Computed values

| formula | space group | functional | calculated direct band gap [eV] | calculated E_gap with SO coupling [eV] |
|---|---|---|---|---|
| C14H12N2O4 | P-1 | hybrid DFT (HSE06) | 3.63 | 3.61 |